Crystal, Space group, Case, Functional, Remark, Result
CuCd2GaSe4, I-4, -, DFT (PBEsol), without LO-TO splitting, highest Γ-point phonon frequency 241 cm⁻¹
NaPbSb, "F4̄3m, No. 216", -, WC, -, atomic volume 33.8 Å³ per atom
Sc₃TaO₇, "C222₁, No. 20", -, DFT (PBEsol), -, "lowest optical-branch frequency at the BZ center (negative for an imaginary mode) -63.87 cm⁻¹; relative permittivity εr (electronic contribution, averaged over directions) 5.151; zero-frequency electronic refractive index (directional average) 2.270"
Ti₂In, "P6₃/mmc, No. 194", -, r²SCAN+D3(BJ), -, atomic volume 18.0 Å³ per atom
ordered Cs₀.₂K₀.₄Rb₀.₄F, "C2/m, No. 12", -3% strain applied along the [001] axis, DFT (PBEsol), -, "lowest optical-branch frequency at the BZ center (negative for an imaginary mode) 50.17 cm⁻¹; relative permittivity εr (electronic contribution, averaged over directions) 2.185; zero-frequency electronic refractive index (directional average) 1.478"
ordered Ta₁.₅Nb₀.₅WCu, "Pmm2, No. 25", -, PET-OMat-S (machine-learned potential), without LO-TO splitting, highest Γ-point phonon frequency 223 cm⁻¹
ScZr₄TiSi₄, "P4/m, No. 83", -, MS1, -, DOS within ~0.2 eV of EF 0.905 states/eV per atom
RuRh4Ga5, P4/mmm, on the lattice of RuRh4Al5, DFT (r2SCAN), -, DOS within ~0.2 eV of EF 0.260 states/eV per atom
Tl2Au2Se3S, Amm2, -, hybrid DFT (HSE06), doubtful, theoretical band-gap energy 0.46 eV
AuCuIn₂O₄, "P6̄m2, No. 187", at 4 GPa, HISS, without LO-TO splitting, highest Γ-point phonon frequency 764 cm⁻¹
HfRhPdSn, "F4̄3m, No. 216", -, HISS, -, DOS within ~0.2 eV of EF 0.418 states/eV per atom; mean Fermi velocity ⟨vF⟩ 5.553 10⁵ m/s
Mn₂As, "P4/nmm, No. 129", +3% strain applied along the [100] axis, hybrid DFT (HSE06), -, theoretical band-gap energy 0.00 eV